Computed values

| crystal | space group | method | result |
|---|---|---|---|
| LiPaBr4 (lithium protactinium bromide) | C2/m | r²SCAN+rVV10 shifted to the HSE06 gap | nb(589 nm) 0.93; index of refraction at 52° to the a-axis for a wavelength of 589 nm 1.94; index of refraction at 589 nm for light polarized 25° from the c-axis 2.03 |
| Fe6O7F5 | P1 | r²SCAN+U shifted to the HSE06 gap | index of refraction at 43° to the a-axis for a wavelength of 589 nm 2.19; RI at 589 nm (vibration direction 44° from b) 2.82; index of refraction at 589 nm for light polarized 6° from the c-axis 3.10 |
| K2(AsF6)F2 | C2/m | r²SCAN shifted to the HSE06 gap | nb(589 nm) 1.34; index of refraction at 22° to the a-axis for a wavelength of 589 nm 1.35; index of refraction at 589 nm for light polarized 46° from the c-axis 1.49 |
| arsenopyrite-type RuSbS | - | r²SCAN shifted to the HSE06 gap | nb(589 nm) 4.57; n(589 nm) nearly ⊥ ab 4.82; index of refraction at 5° to the a-axis for a wavelength of 589 nm 5.00 |